## Hf-Cr-Ni compound Hf2CrNi9 [P4/mmm]
r2SCAN + spin-orbit coupling results
magnetocrystalline anisotropy coefficient: -1.27 MJ/m³
anisotropy energy E_ani: -1.1 meV per magnetic atom

## Ta-Mo-Ir compound Ta2MoIr [P4/mmm], Mössbauer hyperfine parameters of 193Ir
r²SCAN results
electric quadrupole splitting at the iridium nucleus: 2.84 mm/s
main component V_zz of the EFG tensor at Ir: 18.4 ×10²¹ V/m²
asymmetry parameter η of the Ir EFG tensor: 0.00

## CsAuCl2 (cesium gold chloride) [R-3m]
r2SCAN+rVV10 results
Au quadrupolar coupling magnitude: 545 MHz
highest nuclear quadrupole resonance frequency of gold: 272 MHz

## Ca4Nb2O9 [P21/c], Ca on Nb's site, site 4e at 0.33 0.51 0.16, in the growth that favours it most
r2SCAN with HSE06 band edges results
formation energy with the Fermi level at midgap: 2.54 eV

## Rb2HgGa2Cl6 [P-1]
r2SCAN+rVV10 results
Hg quadrupolar coupling magnitude: 65.5 MHz
highest nuclear quadrupole resonance frequency of mercury: 36.3 MHz

## Zr2FeSi2 [Immm]
r2SCAN + spin-orbit coupling results
Fe orbital magnetic moment (spin quantization axis along c): 0.069 μB
m_orb(Fe) for M ∥ [0.42 1 0]: 0.074 μB

## Bi12GeO20 [I23], Al on Ge's site, in the growth that favours it most
r2SCAN with HSE06 band edges results
formation energy with the Fermi level at midgap: 0.25 eV

## Li2ZnSnSe4 [Pc]
r²SCAN results
m_pol (holes): 1.2 m₀